1. TaNb2WSe8 (space group Pmm2), neutral Ta interstitial, 24-atom cell: vdW-DF-cx density of states within about 0.4 eV of the Fermi level 0.301 states/eV per atom
2. MgLaYAg (space group P4mm), (110) surface, 5.3 Å film: vdW-DF-C09 density of states within about 0.2 eV of the Fermi level 0.967 states/eV per atom
3. HfTa$_{2}$AlC$_{2}$ (space group P6$_{3}$/mmc), Ge-on-C substitution (Ge$_{C}$), 1-in-16 replacement: HSE12s density of states within about 0.4 eV of the Fermi level 0.241 states/eV per atom
4. Ga$_{6}$PAs$_{2}$Sb$_{3}$ (space group P1), Te-on-Sb substitution (Te$_{Sb}$) (site 3 of 3), 1-in-6 replacement: TPSS (remark: doubtful: it includes the strain energy of another functional's geometry) substitution energy -0.04 eV